| Crystal | Case | Theory | Remark | Adsorption energy before reaction (negative if bound) [eV] |
|---|---|---|---|---|
| clean (001) surface of silicon with 2×1 periodicity | reaction Si2H6(g) → Si2H5* + H* (dissociative adsorption) at facing atoms of two dimer rows (bare Si and bare Si), 2.36 nm² surface cell | RPBE//r2SCAN+rVV10 | not checked against measurements | 0.14 |
| SiO2(101) (α-cristobalite, 4.9 single silanols/nm²) | reaction O-Zr(C5H5)(NMe2)2* + NH2 → O-Zr(C5H5)(NMe2)(NMeCH2)* + NH3 (hydrogen abstraction by a radical; following O-H* + ZrCp(NMe2)3 → O-Zr(C5H5)(NMe2)2* + HNMe2; the grafted Zr is bonded to one O of the surface), 1.63 nm² supercell | r2SCAN+rVV10 | not checked against measurements; no other adsorption site was searched | -0.21 |